| Crystal | Case | Theory | Remark | Relative energy ΔE of the reactant complex (free gas + empty glass = 0) [eV] |
|---|---|---|---|---|
| hydrogenated amorphous silicon, with 10% H (modelled as H12Si108) | reaction Si-Si + CH3OH → Si-OCH3 + H-Si of one molecule with one Si-Si bond, at one 2.29 Å bond picked as typical, with the attacked Si bonded to 2 H and 2 Si, and the leaving Si to 4 Si at angles of 101°, 103° and 132° to the bond | r²SCAN on r²SCAN+rVV10 geometries | not checked against measurements; a learned potential made the glass; some cells of the glass have a lower form | 1.33 |
| glassy GeS2 | reaction S-S + H2O → S-OH + H-S of one molecule with one S-S bond, at one typical 2.05 Å bond, attacked S bonded to 1 S and 1 Ge, leaving S bonded to 1 S and 1 Ge at 101° to the bond | rev-vdW-DF2 on r²SCAN+rVV10 geometries | not checked against measurements; a learned potential made the glass | -0.31 |
| OH-containing amorphous SiO2 (OH/Si molar ratio 1/6, cell composition Si36O75H6) | reaction Si-OH + HBr → Si-Br + H2O of one molecule with one Si-OH bond, at a representative 1.61 Å Si–O bond, with the attacked Si coordinated by 4 O, and the leaving O by 1 H and 1 Si at 125° to that bond | r²SCAN+rVV10 | not checked against measurements; the glass is a bond-switching model | -0.37 |
| amorphous LaAlO3 | reaction Al-O + H2O → Al-OH + H-O of one molecule with one Al-O bond, at one 1.75 Å bond picked as typical, with the attacked Al bonded to 4 O, and the leaving O to 2 Al and 2 La at angles of 85°, 121° and 126° to the bond | r²SCAN+rVV10 | not checked against measurements; a learned potential made the glass; other bonds change too; the search is unsure in glasses with a metal | 0.44 |
| glassy SnO2 | reaction Sn-O + NH3 → Sn-NH2 + H-O of one molecule with one Sn-O bond, one typical bond, r = 2.06 Å, θ(Sn–O–Sn) = 119°/131° to it, nearest neighbors of attacked Sn: 5 O, of leaving O: 3 Sn | PBE0-D3(BJ) on r²SCAN+rVV10 geometries | not checked against measurements; a learned potential made the glass; other bonds change too; the search is unsure in glasses with a metal | 1.81 |
| amorphous ZnSnO3 | reaction Sn-O + H2O → Sn-OH + H-O of one molecule with one Sn-O bond, at one 2.29 Å bond picked for a low product, with the attacked Sn bonded to 6 O, and the leaving O to 2 Zn and 2 Sn at angles of 97°, 102° and 133° to the bond | PBE0-D3(BJ) on r²SCAN+rVV10 geometries | not checked against measurements; a learned potential made the glass; the search is unsure in glasses with a metal | -0.36 |
| glassy GeO2 | reaction Ge-O + CH3OH → Ge-OCH3 + H-O of one molecule with one Ge-O bond, one scissile bond of 1.77 Å selected for a low-lying transition state, with 4 O around the target Ge and 2 Ge around the leaving O, whose other bond is at 124° to it | rev-vdW-DF2 on r²SCAN+rVV10 geometries | not checked against measurements; a learned potential made the glass; other bonds change too | -0.90 |
| a-SiBCN (8 at.% H, Si28B24N54C8H10 supercell) | reaction Si-C + CH3OH → Si-OCH3 + H-C of one molecule with one Si-C bond, site selected as typical, Si–C distance 1.9 Å, first shell of 2 N and 2 C for the attacked Si, 2 B and 2 Si for the leaving C, Si–C–neighbor angles 95°, 115°, 130° | r²SCAN on r²SCAN+rVV10 geometries | not checked against measurements; the glass is a bond-switching model; other bonds change too; this glass's gap and easiest reactions may be those of defects | 1.11 |
| organosilicate glass (SiCOH) in porous form (methyl:Si = 2:3, cell formula Si27C18O45H54) | reaction Si-O + H2S → Si-SH + H-O of one molecule with one Si-O bond, single typical site: bond length 1.61 Å, Si under attack with 4 O neighbors, departing O with 2 Si neighbors and a bond angle of 149° | PBE0-D3(BJ) on r²SCAN+rVV10 geometries | not checked against measurements; the glass is a bond-switching model | -0.44 |
| amorphous GeSe | reaction Ge-Ge + H2O → Ge-OH + H-Ge of one molecule with one Ge-Ge bond, at one 2.47 Å bond picked as typical, with the attacked Ge bonded to 2 Se and 2 Ge, and the leaving Ge to 2 Se and 2 Ge at angles of 91°, 102° and 151° to the bond | PBE0-D3(BJ) on r²SCAN+rVV10 geometries | not checked against measurements; a learned potential made the glass | -0.48 |
| amorphous WO3 | reaction W-O + H2 → W-H + H-O of one molecule with one W-O bond, at one 1.7 Å bond picked for a low product, with the attacked W bonded to 4 O, and the leaving O to 1 W | rev-vdW-DF2 on r²SCAN+rVV10 geometries | not checked against measurements; a learned potential made the glass; its cells are open ones, with large voids; the search is unsure in glasses with a metal | -0.05 |
| glassy Ta2O5 | reaction Ta-O + HBr → Ta-Br + H-O of one molecule with one Ta-O bond, for one 2.01 Å Ta–O bond chosen for its low-energy transition state, attacked Ta coordinated by 5 O, leaving O by 3 Ta, Ta–O–Ta angles 100° and 141° to that bond | r²SCAN+rVV10 | not checked against measurements; a learned potential made the glass; the search is unsure in glasses with a metal | 0.30 |
| glassy InGaZnO4 | reaction In-O + NH3 → In-NH2 + H-O of one molecule with one In-O bond, one typical site: 2.14 Å bond, attacked In with 6 O neighbors, leaving O with 1 Ga and 2 In neighbors, angles to the bond 120° and 131° | PBE0-D3(BJ) on r²SCAN+rVV10 geometries | not checked against measurements; a learned potential made the glass; other bonds change too; the search is unsure in glasses with a metal | 1.67 |
| a-SiC:H (42 at.% H, Si40C44H60) | reaction Si-CH3 + HBr → Si-Br + CH4 of one molecule with one Si-CH3 bond, one site picked for a low TS, d(Si–C) = 1.88 Å, CN(attacked Si) = 4 C, CN(leaving C) = 3 H + 1 Si, angles to the bond at C = 106°, 108°, 120° | r²SCAN on r²SCAN+rVV10 geometries | not checked against measurements; the glass is a bond-switching model | 0.94 |
| boron-doped amorphous silica (4 B per 15 Si, Si30B8O72 supercell) | reaction Si-O + H2 → Si-H + H-O of one molecule with one Si-O bond, single typical site: bond length 1.63 Å, Si under attack with 4 O neighbors, departing O with 2 Si neighbors and a bond angle of 126° | rev-vdW-DF2 on r²SCAN+rVV10 geometries | not checked against measurements; the glass is a bond-switching model | -0.04 |
| glassy HfSiO4 | reaction Si-O + CH3OH → Si-OCH3 + H-O of one molecule with one Si-O bond, for cleavage of one typical 1.63 Å bond between the Si under attack (bound to 4 O) and the departing O (bound to 1 Si and 1 Hf, bond angle 137°) | r²SCAN+rVV10 | not checked against measurements; a learned potential made the glass; other bonds change too; the search is unsure in glasses with a metal | 0.05 |